First-principles data

Within PET-OMAD-S (machine-learned potential), Pb2SnSTe2 (P-3m1) is found to have an E_f of -0.4 eV per atom.
Within DFT (PBEsol), NbMo (Pm-3m) (1 + 1 superlattice) is found to have an E_f of -0.1 eV per atom.
HfTiGe2 (P4/mmm) was studied in PET-OMat-S (machine-learned potential), where its E_f equals -0.5 eV per atom.
HfPtSi (F-43m) was studied in DFT (PBEsol), where its E_f equals -1.0 eV per atom.
Within DFT (PBEsol), Pd4CaSrP4 (Cmmm, orthorhombic) is found to have an E_f of -0.9 eV per atom.
Si3NbN4 (Pm-3m, cubic) was studied in PET-OMat-S (machine-learned potential), where its E_f equals 0.2 eV per atom.
Within MACE-MPA-0 (machine-learned potential), Mo2NbW (P2/m, monoclinic) is found to have an E_f of -0.1 eV per atom.
Within DFT (r2SCAN), Li4SeS (R-3m, rhombohedral) (2 + 2 superlattice) is found to have an E_f of -1.5 eV per atom.